compound & space group & functional & remark & formation energy [eV/atom] \\
\hline
In$_{2}$O$_{2}$ClBr & Pmm2, orthorhombic & r2SCAN+rVV10 & doubtful: it includes the strain energy of another functional's geometry & -1.67 \\
Ta$_{2}$Bi$_{3}$N$_{3}$O$_{4}$ & I$\bar{4}$m2, tetragonal & PW91 & doubtful: it includes the strain energy of another functional's geometry & -0.95 \\